Simulation summary

Calculations on a pair of neutral Si and Xe atoms in vacuum (lowest electronic state found, relative to the separate atoms) with scalar-relativistic ωB97M-V (remark: not checked against measurements) yield a pair potential V(r) at r = 1.2 Å of 73.09 eV, a pair potential V(r) at r = 1.3 Å of 51.81 eV, a pair potential V(r) at r = 1.4 Å of 36.41 eV, a pair potential V(r) at r = 1.5 Å of 25.36 eV, a pair potential V(r) at r = 1.6 Å of 17.55 eV and a pair potential V(r) at r = 1.8 Å of 8.280 eV.
With ωB97M-V//ωB97X-D3(BJ), we obtain for gaseous Mo(C2H4)(CO)4⁻ (anion of: tetracarbonyl(ethylene)molybdenum) a spin multiplicity of the lowest electronic state of 2.
With PBE0-D3(BJ), we obtain for the gas-phase reaction In(NMe2)3 → InH(NMe2)2 + MeN=CH2 (remark: not checked against measurements) a 298 K reaction enthalpy of 87.7 kJ mol⁻¹ and a reaction entropy at a temperature of 298 K and a pressure of 1 bar of 173 J/(mol K).
Calculations on (111) cleavage with H occupying interstitial sites on the fracture plane in Ge in Fd-3m (7.16 H per nm² or 1 per primitive cell of the plane, neutral cell, cut between atomic planes 2.46 Å apart) with PBEsol on rescaled r2SCAN geometries (remark: not checked against measurements; the guests' form in the crystal is probably only metastable) yield a change in relaxed work of separation per H atom (bulk-to-surface segregation energy, negative if embrittling) of -1.78 eV, a relative change in relaxed work of separation with respect to the pure crystal of -84.3 % and an energy per unit cross-sectional area to cleave into two relaxed surfaces of 0.381 J/m².
Calculations on the reaction Al-O + H2O → Al-OH + H-O of one molecule with one Al-O bond in amorphous Al2SiO5 (at one 1.87 Å bond picked as typical, with the attacked Al bonded to 5 O, and the leaving O to 4 Al at angles of 84°, 123° and 138° to the bond, with the molecule beside it, before it reacts) with r2SCAN+rVV10 (remark: a learned potential made the glass; other bonds change too) yield an attacked-Al Bader charge of 2.50 e, a QTAIM charge of the leaving O atom of -1.68 e, a Bader charge of the molecule-derived O of -1.38 e and a Bader charge of the transferred hydrogen of 0.64 e.
Calculations on one Rh atom on free-standing monolayer h-BN with a single B vacancy, at 6% biaxial tension with HSE06+rVV10 on r2SCAN+rVV10 geometries (remark: not checked against measurements; leaving the opening costs more) yield a through-sheet diffusion barrier from where the atom lands of 1.17 eV.
Calculations on the ligand transfer O* + NbF5 → O-NbF4* + F*, which hands F to a top In atom (originally bonded to 5 O) on bare bixbyite In2O3(111) (1.78 nm² cell) with transition-state theory on HSE06-D3(BJ)//r2SCAN+rVV10 (remark: not checked against measurements; a higher saddle may lie on the way) yield a base-10 logarithm of the forward rate constant in s⁻¹ at 150 °C, with the adsorbed state as the initial state of 0.2, a base-10 logarithm of the forward rate constant in s⁻¹ at 250 °C, with the adsorbed state as the initial state of 2.6 and a base-10 logarithm of the forward rate constant in s⁻¹ at 350 °C, with the adsorbed state as the initial state of 4.2.
Calculations on the CCN adsorbate on Ru(10-15) with RPBE//rev-vdW-DF2 (remark: the same calculation in rev-vdW-DF2 missed its lab check) yield a ΔE_f (vs. CH4(g), NH3(g), H2(g)) of 3.58 eV.
Calculations on Al solute in Mo2N in I4_1/amd (rich limits set by the pure elements or spontaneous vacancies, ignoring other compounds) with optB86b-vdW on r2SCAN geometries (remark: not checked against measurements; the host's order may not be its lowest; the perfect host can distort, which makes this less sure; a lower, rearranged form of the interstitial may be missing; a lower, disordered structure isn't counted; this route is in doubt) yield a Q_int (equilibrium, Mo-rich, from the most stable site) of 6.29 eV and a Q_int (equilibrium, N-rich, from the most stable site) of 6.54 eV.
With ωB97M-V//r2SCAN+rVV10 with a CCSD(T) cluster correction, we obtain for the reaction SiH3CH3(g) → SiH2CH3* + H* (dissociative adsorption) at the two atoms of one dimer (bare Ge and bare Ge) on otherwise H-saturated Si(001)(2×1) (2.36 nm² cell) (remark: r2SCAN+rVV10 missed its lab check on barriers) an activation energy with respect to the adsorbed reactant of 0.62 eV, a saddle-point energy relative to the separated reactants of 0.17 eV, a reverse activation energy of 2.14 eV and a ΔE‡_overall, largest rise from any state to a subsequent one of 0.62 eV.
With RPBE//rev-vdW-DF2, we obtain for cyclo[CH(SiCl)CHCHCHCH] on the Ni termination of δ-Ni2Si(100) (cell axes b < a < c) (remark: the same calculation in rev-vdW-DF2 missed its lab check; some starts fell apart, so it may be short-lived) a ΔE_f [HCl(g)/SiH4(g)/CH4(g)/H2(g) reference] of 4.78 eV.
Calculations on the Cl_Cu-N_i pair in Cu in Fm-3m (108-site supercell, 2.69 Å apart, sharing no host neighbours, N beside 5 Cu) with r2SCAN meta-GGA yield a minimum N-Cu distance of 1.85 Å.